Computed values

At the DFT-r2SCAN level, Ta3Ti2W [Cmmm, #65] shows a wavenumber of the lowest-lying optical phonon at the Brillouin zone centre (negative if imaginary) of 81.36 cm⁻¹.